First-principles data

crystal; space group; system; theory; result
cubic Ni6O8Pt; Fm-3m; (111) surface; r2SCAN+U; surface energy 2.0 J/m2
tetragonal Ge2LiZr2; P4/mbm; spin-orbit: if heavy; phonons alone in r2SCAN, at 300 K; "phonon-limited resistivity at 300 K in r2SCAN, with any correction for spin-orbit coupling 61.25 μΩ cm; mean free path of electrons at 300 K in r2SCAN, with any correction for spin-orbit coupling 5.3 nm"
cubic O12Sr4Ta3Ti; Im-3m; (310) surface; DFT (r2SCAN); surface energy 1.3 J/m2
tetragonal AlCu3I2Te2; P-4m2; -; DFT (r2SCAN); calculated band gap 1.2 eV